Task: estimate the DFT-PBEsol result for a (110) superlattice of rock-salt MgO and BeO (7 and 1 cation planes in turn, stress-free, space group Pm) (remark: not checked against measurements).
Answer: lowest Γ-point optical phonon frequency (32-atom cell, no LO-TO splitting) 130 cm⁻¹ and ω_max(Γ) (optical modes, 32-atom cell, no LO-TO splitting) 967 cm⁻¹

Q: What does DFT-PBEsol give for rutile TiO2 with 1 Ti replaced by Ba and 1 oxygen vacancy in a supercell of 8 formula units (minimum-energy configuration among those examined, no residual stress, sp. gr. Cm) (remark: not checked against measurements; the rutile cell is partly reconstructed)?
A: The lowest Γ-point optical phonon frequency (23-atom cell, no LO-TO splitting) is 53 cm⁻¹ and the ω_max(Γ) (optical modes, 23-atom cell, no LO-TO splitting) is 860 cm⁻¹.

Task: estimate the DFT-PBEsol result for rutile TiO2 ((111) epi layer, fully strained to RuO2, sp. gr. C1m1) (remark: not checked against measurements; its symmetry isn't settled).
Answer: lowest Γ-point optical phonon frequency (24-atom cell, no LO-TO splitting) 10 cm⁻¹ and ω_max(Γ) (optical modes, 24-atom cell, no LO-TO splitting) 826 cm⁻¹

Task: estimate the DFT-PBEsol result for perovskite CaTiO3 ((110) film at 0% biaxial strain, space group P-1) (remark: not checked against measurements).
Answer: lowest Γ-point optical phonon frequency (20-atom cell, no LO-TO splitting) 29 cm⁻¹ and ω_max(Γ) (optical modes, 20-atom cell, no LO-TO splitting) 799 cm⁻¹

Task: estimate the DFT-PBEsol result for anatase TiO2 with 1 Sr for Ti and 1 O vacancy in 8 formula units (lowest arrangement found, stress-free, space group P1) (remark: not checked against measurements; the anatase cell is probably only metastable; the anatase cell is partly reconstructed).
Answer: lowest Γ-point optical phonon frequency (23-atom cell, no LO-TO splitting) 68 cm⁻¹ and ω_max(Γ) (optical modes, 23-atom cell, no LO-TO splitting) 892 cm⁻¹

Q: What does DFT-PBEsol give for rutile TiO2 ((100) film at -2% biaxial strain, space group Pnnm) (remark: not checked against measurements)?
A: The lowest Γ-point optical phonon frequency (24-atom cell, no LO-TO splitting) is 29 cm⁻¹ and the ω_max(Γ) (optical modes, 24-atom cell, no LO-TO splitting) is 804 cm⁻¹.

Q: What does DFT-PBEsol give for Zr-doped SrTiO3 perovskite (1 Zr replacing Ti per 4 f.u.) (pseudomorphic (111) film on SrRuO3, P1 symmetry) (remark: not checked against measurements; for one orientation of the dopants)?
A: The lowest Γ-point optical phonon frequency (20-atom cell, no LO-TO splitting) is 46 cm⁻¹ and the ω_max(Γ) (optical modes, 20-atom cell, no LO-TO splitting) is 830 cm⁻¹.

Task: estimate the DFT-PBEsol result for rutile TiO2 with 2 Ti replaced by Al and 1 oxygen vacancy in a supercell of 16 formula units (film orientation: (110), biaxial strain: +2%, space group: Cm, configuration: lowest in energy found) (remark: not checked against measurements; the rutile cell can't hold a distortion that may lower it; for one orientation of the dopants).
Answer: lowest Γ-point optical phonon frequency (47-atom cell, no LO-TO splitting) 37 cm⁻¹ and ω_max(Γ) (optical modes, 47-atom cell, no LO-TO splitting) 870 cm⁻¹